Computed values

formula & space group & method & result \\
\hline
C3H9Cl3GaOP & Cc, no. 9 & r2SCAN+rVV10 and r2SCAN & centre of the most intense infrared absorption band 1090 1/cm; highest infrared intensity among the vibrational modes 962 km/mol; IR intensity summed over all modes 2486 km/mol; wavenumber of the highest-lying longitudinal polar phonon 3143 1/cm \\
MgKBO3 & P2_13, no. 198 & r²SCAN & per-axis rms displacement of K atoms from equilibrium at 0 K 0.059 Å; per-axis rms displacement of Mg atoms from equilibrium at 0 K 0.053 Å; per-axis rms displacement of B atoms from equilibrium at 0 K 0.055 Å; per-axis rms displacement of O atoms from equilibrium at 0 K 0.062 Å \\